Q: What does rev-vdW-DF2 give for Ta(CH₃)₂(NH₂)Cl₂(ads) → Ta(CH₃)(NH₂)Cl₂(ads) + CH₃(ads) on ε-TaN(101̄1) (N termination)?
A: The TS Ta···C distance (bond cleavage) is 3.01 Å, the absolute value of the transition-state imaginary frequency, frozen slab is 74 cm-1, the total net Bader charge of the adsorbed species in the TS geometry is -0.69 e and the ZPE correction to the forward barrier is -0.05 eV.

Task: estimate the rev-vdW-DF2 result for solid Ga3(NMe2)3H6 (crystal of discrete molecules packed in P21/c, 4 f.u. in the primitive cell).
Answer: average Ga–N bond length 2.018 Å, shortest intermolecular d(H···H) 2.25 Å, closest approach of carbon and hydrogen atoms in different molecules 2.99 Å, shortest intermolecular d(C···C) 3.78 Å and shortest intermolecular d(Ga···Ga) 4.27 Å

Q: What does ωB97M-V//ωB97X-D3(BJ) give for the dissociation of gas-phase TaH₂Cl₂⁺ into TaH₂Cl⁺ and Cl (remark: not checked against measurements)?
A: The ΔE_diss(0 K) is 5.01 eV.

Task: estimate the HSE06 on r2SCAN geometries result for an In atom (bonded to 6 O at 2.12 to 2.47 Å) in low-density amorphous structure of InGaZnO₄ at 5.53 grams per cubic centimetre (undefected host, quenched structure no. 6) (remark: such values missed their lab check, which had only other elements; a learned potential made the glass).
Answer: ¹¹⁵In NQCC (C_Q) 133 MHz

Task: estimate the r2SCAN result for the O vacancy in baddeleyite-type HfO₂ (threefold-coordinated O site, +2 charge state) (remark: a lower structure may have been missed; this charge state may not be the stable one).
Answer: separation between the vacancy site and its nearest O neighbour 2.15 Å, separation between the vacancy site and its nearest Hf neighbour 2.26 Å, separation between the vacant lattice site and the 2nd closest neighboring hafnium atom 2.28 Å, distance from the vacancy to the 3rd nearest Hf atom 2.30 Å, separation between the vacant lattice site and the 2nd closest neighboring oxygen atom 2.41 Å and distance from the vacancy to the 3rd nearest O atom 2.52 Å

Q: What does r2SCAN+rVV10//rev-vdW-DF2 give for SiH₃* → SiH₂* + H* on the Mo/Si-terminated (110) surface of tetragonal MoSi₂ (remark: the same calculation in rev-vdW-DF2 missed its lab check)?
A: The E_TS − E_IS, with the adsorbed reactant as initial state is 0.22 eV.

Task: estimate the rev-vdW-DF2 result for a single S-for-W substitution in a freestanding 2H-WS₂ monolayer strained in plane to ε_xx = ε_yy = +4% (remark: such values missed their lab check).
Answer: acceptor ionization energy (0/1-) 1.14 eV, (0/1-) acceptor level below the conduction band -0.13 eV and (0/-1) charge transition level relative to the vacuum level -4.60 eV

Task: estimate the HISS result for F_O in amorphous In-Zn oxide (In:Zn = 1:1) (remark: a learned potential made the glass; not checked against measurements; the sites that gave a value needn't be typical).
Answer: O vacancy filling energy standard deviation across sites (½F₂ as the source, initial charge 0, final charge +1, Fermi energy at the CBM) 0.43 eV

Task: estimate the transition-state theory on ωB97M-V//r2SCAN+rVV10 result for the reaction N-H* + HfCl4 → N-HfCl3* + HCl at a full inhibitor layer of acetic acid (bound by AcOH + NH2* → C2H3O2* + NH3; 4.3 per nm²) on non-crystalline Si₃N₄ with 4.3 surface NH₂ and 4.3 surface NH per square nanometer (supercell area 1.16 nm², p_gas = 10 Pa) (remark: not checked against measurements; its edge-sharing tetrahedra may be unusually reactive; one patch of a glass that a learned potential made; the slab has a lower form; with estimated vibrations).
Answer: log10 of the net rate per site in s⁻¹ at 150 °C, ignoring competing reactions -13.6, log10 of the net rate per site in s⁻¹ at 250 °C, ignoring competing reactions -8.5 and log10 of the net rate per site in s⁻¹ at 350 °C, ignoring competing reactions -5.1

Q: What does ωB97M-V//r2SCAN+rVV10 give for AlCl₃ on Si(111) terminated by one Cl atom per surface Si atom (not dissociated, surface concentration 0.87E14 cm-2) (remark: not checked against measurements; counts from the monomer, though the vapour can be largely dimers)?
A: The adsorption energy, negative when adsorption is favourable is -0.41 eV.

Q: What does ωB97M-V/SMD//B3LYP-D4 give for the aqueous cleavage of the Si-O bond of Si(CH3)2-O in the ring Si(CH3)2O(SiH2O)2 (a cluster model of a low-k organosilicate) by HF (associative pathway, 3 additional explicit waters, etchant concentration 1 mol/L) (remark: this method missed its lab check)?
A: The E_el(reactant complex) − E_el(separated reactants) is -21.1 kJ mol⁻¹, the electronic energy change from the isolated reactants to the first TS (silicon–fluorine bond formation and 2 hydrogen transfers) is 27.3 kJ mol⁻¹, the ΔE_elec of the intermediate (adduct) vs. separated reactants is 31.2 kJ mol⁻¹, the E_el(TS2, Si–O breaking and 2 H transfers) − E_el(separated reactants) is 32.3 kJ mol⁻¹ and the E_el(product complex) − E_el(separated reactants) is -51.6 kJ mol⁻¹.

Q: What does LDA give for wurtzite AlN alloyed with Sc at 41.7% of the cation sites ((0001) film, +1% biaxial strain, Al₂₈Sc₂₀N₄₈ SQS cell, homogeneous polarization switching via the h-BN-like structure) (remark: the same calculation in r2SCAN+rVV10 missed its lab check; real films switch at far lower fields)?
A: The theoretical intrinsic coercivity from the steepest slope of the polarization-reversal path, forward is 7.7 MV/cm and the E_c,int from the path's maximum slope, backward direction is 8.0 MV/cm.